DFT results

formula; space group; case; functional; result
SnGe; F-43m; -; DFT-PBEsol; average volume per atom 28.8 Å³ per atom
AlTaCSi; R3m; -; MACE-MPA-0 (machine-learned potential); E_form -0.17 eV/atom
CuInSn; I4mm; -; DFT-PBEsol; "D(E) averaged from about 0.2 eV below to about 0.2 eV above EF 0.416 states/eV per atom; avg. Fermi velocity vF 10.81 10⁵ m/s"
ordered Cs₀.₅K₀.₅HF₂; I422; +2.4% biaxial strain parallel to (001); DFT-PBEsol; computed direct band gap 6.498 eV
Al₅Co₂MnPtCu; Pm; -; DFT (LDA); "D(E) averaged from about 0.2 eV below to about 0.2 eV above EF 0.573 states/eV per atom; spin polarisation of the electronic states near the Fermi level -4.58 %; largest local spin magnetic moment μ_spin 1.266 μ_B"
In₂NSb; P3m1; -; DFT-r2SCAN; average volume per atom 24.0 Å³ per atom
Rb₄TiPtBr₁₂; P-3m1; -; DFT-PBEsol; me* 0.76 mₑ
GaNbC2; P3m1; -; DFT-PBE; "mass density 5.621 g/cm^3; mean distance to the closest neighbouring atom 2.030 angstrom; a-axis lattice constant 3.410 angstrom; cell length c 16.43 angstrom; mean distance d_avg of the 4 nearest atoms from the Nb site 2.068 angstrom"
HfGeSi2O8; I-4m2; -; DFT-PBE; direction-averaged hole mass mh (harmonic mean) 1.997 mₑ
SnPb7S2Se6; Pm; -; HSE06@PBE; computed direct band gap 0.489 eV
GeSi2N4; Pm; +1.5% uniaxial strain along [100], other dimensions held; PET-OMAD-S (machine-learned potential); "strain energy per atom 2.714 meV atom⁻¹; uniaxial stress (tension positive) 5.158 GPa"
MnFeCoPd; P4mm; -; vdW-DF-C09; "D(E) averaged from about 0.2 eV below to about 0.2 eV above EF 1.161 states/eV per atom; avg. Fermi velocity vF 2.109 10⁵ m/s; spin polarisation of the electronic states near the Fermi level 39.02 %; largest local spin magnetic moment μ_spin 2.736 μ_B"
hexagonal PtSn; -; -; optB88-vdW; "density of states at the Fermi level 0.391 states/eV per atom; avg. Fermi velocity vF 9.304 10⁵ m/s"
GeBrI; P3m1; -; rev-vdW-DF2; computed energy gap 2.05 eV
NiZn5O6; P3m1; +2% biaxial strain in the (0001) plane; DFT (LDA); magnetic moment per atom 0.17 μ_B/atom
Hf₇CN₆; R-3m; -1% biaxial strain parallel to (0001); DFT-r2SCAN; "D(E) averaged from about 0.4 eV below to about 0.4 eV above EF 0.269 states/eV per atom; strain energy per atom 3.877 meV atom⁻¹; average in-plane stress (tensile positive) -5.254 GPa"